{"compound": "bare Ru(0001) surface", "system": "surface Ru atom (bonded to 9 Ru, and to 2 C of the adsorbate; 0.1 Å above the adsorbate-free surface's top heavy atom) beside the adsorbed product of the step Cu(acac)2 → Cu(acac)* + acac*, coverage 0.99 × 10¹⁴ cm⁻²", "method": "RPBE ΔSCF on r²SCAN+rVV10 geometries", "remark": "its lab check passed, but had no case like this; the product may have lower forms", "Ru 3d5/2 binding energy (referenced to the Fermi level, calibrated to one measured line) [eV]": 279.73, "Ru 3d5/2 BE shift from the substrate signal [eV]": -0.27}
{"compound": "bare RuAl(110)", "system": "surface Ru atom (bonded to 6 Al and 4 Ru, and to I of the adsorbate; level with the adsorbate-free surface's top heavy atom; one of 6 alike) beside reacted TiI4 (split into I3Ti (on Al and Ru) and I (on Al and Ru)), coverage 1.00 per nm²", "method": "r²SCAN ΔSCF on r²SCAN+rVV10 geometries", "remark": "its lab check passed, but had no case like this; its calibration, in a metal, may not carry over; other products may be lower", "Ru 3d5/2 binding energy (referenced to the Fermi level, calibrated to one measured line) [eV]": 278.54}